Calculated properties

Q: What does DFT-r2SCAN give for Zn_In in KInO2 (space group R-3m, #166) (1 out of 7)?
A: The total spin magnetic moment of the cell is 1 Bohr magnetons and the largest local spin magnetic moment μ_spin is 0.139 Bohr magnetons.

Q: What does r2SCAN+D3(BJ)-ATM give for Ge_P in Na3InP2O8 (space group C2/m, #12) (1 out of 8)?
A: The total spin magnetic moment of the cell is 1 Bohr magnetons and the largest local spin magnetic moment μ_spin is 0.657 Bohr magnetons.

Q: What does PBEsol+D3(BJ) give for V_In⁰ (site 7 of 7) in In7AlAs5Sb3 (space group Pm, #6) (supercell size: 32 atoms) (remark: doubtful)?
A: The total spin magnetic moment of the cell is 0.003 Bohr magnetons and the largest local spin magnetic moment μ_spin is 0.001 Bohr magnetons.

Task: estimate the WC result for Ga substituting for B in MnB2SnO6 (space group R-3) (1 in 8).
Answer: total spin magnetic moment of the cell 20 Bohr magnetons and largest local spin magnetic moment μ_spin 4.613 Bohr magnetons

Task: estimate the PBEsol+D3(BJ) result for Zn_Ga in Na3GaF6 (space group R-3, #148) (1 out of 4).
Answer: total spin magnetic moment of the cell 1 Bohr magnetons and largest local spin magnetic moment μ_spin 0.236 Bohr magnetons

Task: estimate the rVV10 result for P_S in GaSF (space group Pnnm, #58) (1 out of 8).
Answer: total spin magnetic moment of the cell 1 Bohr magnetons and largest local spin magnetic moment μ_spin 0.469 Bohr magnetons

Task: estimate the DFT-r2SCAN result for Zn_Pd (site 3 of 3) in Co4Pd3Ni3 (space group P3m1, #156) (11.1% Zn-doped) (remark: doubtful: differences from other cells or methods may come from unequal k-meshes, smearings or other settings).
Answer: total spin magnetic moment of the cell 31.9 Bohr magnetons

Task: estimate the HSE06+D3(BJ) result for Bi_V (next to 6 Se) in Hf3V2Se9Te (space group P3m1, #156) (1 out of 6).
Answer: total spin magnetic moment of the cell 5.034 Bohr magnetons and largest local spin magnetic moment μ_spin 1.801 Bohr magnetons

Q: What does DFT-r2SCAN give for Pb_Ag in Ag2MnSnS4 (space group I-42m, #121) (1 out of 8) (remark: doubtful: the moment doesn't fit the electron count, so bands are partly filled on this k-mesh)?
A: The total spin magnetic moment of the cell is 19.11 Bohr magnetons and the largest local spin magnetic moment μ_spin is 4.284 Bohr magnetons.

Q: What does optB86b-vdW give for I_S (site 1 of 2) in GaPO2S2 (space group P1, #1) (1 out of 12)?
A: The total spin magnetic moment of the cell is 1 Bohr magnetons and the largest local spin magnetic moment μ_spin is 0.206 Bohr magnetons.

Task: estimate the HLE16 result for Sn_Ta in AgTaF6 (space group P42/mcm, #132) (1 out of 4).
Answer: total spin magnetic moment of the cell 1 Bohr magnetons and largest local spin magnetic moment μ_spin 0.173 Bohr magnetons

Task: estimate the DFT-PBEsol result for Lu substituting for Hf in HfSi2C3 (space group Imm2) (1 in 9) (remark: doubtful: the moment doesn't fit the electron count, so bands are partly filled on this k-mesh).
Answer: total spin magnetic moment of the cell 0.700 Bohr magnetons and largest local spin magnetic moment μ_spin 0.102 Bohr magnetons